First-principles data

enargite Cu3AsS4, neutral Cu-site vacancy, site 4b at 0.25 0.33 0.5, Cu-rich
functional: r2SCAN
E_f (unrelaxed): 0.65 eV

Ti3Sn7O20 (Cmmm), Ti vacancy, site 2a at 0 0 0
functional: HSE06
remark: further charges may be stable
(-1/-3) transition level above the valence band: 1.78 eV
(-1/-3) transition level below the conduction band: 1.93 eV
(-3/-4) transition level above the valence band: 1.85 eV
(-3/-4) transition level below the conduction band: 1.86 eV

NdBi2O4Br (P4/mmm), Nd vacancy, in the growth that favours it most
functional: r2SCAN with HSE06 band edges
remark: further charges may be stable
defect formation energy ΔH_D,q (q = +3, E_F = E_V): 4.61 eV
defect formation energy ΔH_D,q (q = +2, E_F = E_V): 4.32 eV
defect formation energy ΔH_D,q (q = +1, E_F = E_V): 5.26 eV
defect formation energy ΔH_D,q (q = 0, E_F = E_V): 6.22 eV
defect formation energy ΔH_D,q (q = -1, E_F = E_V): 7.29 eV
defect formation energy ΔH_D,q (q = -2, E_F = E_V): 7.50 eV

monoclinic ZrO2 (P21/c), vacancy of O next to interstitial H
functional: HSE06
remark: the atom fills the vacancy
(+3/+1) transition level above the valence band: 2.42 eV
(+3/+1) transition level below the conduction band: 2.79 eV
(+1/0) donor level above the valence band: 4.87 eV
(+1/0) donor level below the conduction band: 0.34 eV
(0/-1) acceptor level above the valence band: 5.03 eV
(0/-1) acceptor level below the conduction band: 0.18 eV